Computed values

Formula  Symmetry  Case  Theory  E_form [eV atom⁻¹]
Mg2TlInH6  P4/mmm  2 + 2 superlattice  MACE-MPA-0 (machine-learned potential)  0.04